Task: estimate the HSE06 on r2SCAN geometries result for an O atom (bonded to 2 In and 1 Ga; 3.13 Å from the defect) at interstitial H (charge -1; as H on metal; nearest metals Zn at 1.6 Å, Ga at 1.9 Å, Zn at 2.7 Å, Zn at 3.0 Å and Zn at 3.6 Å) in InGaZnO4 in the amorphous phase (remark: such values missed their lab check; a learned potential made the glass; usually not the lowest form at this charge; the sign means little, as η is near 1).
Answer: C_Q (e²qQ/h) of ¹⁷O 4.27 MHz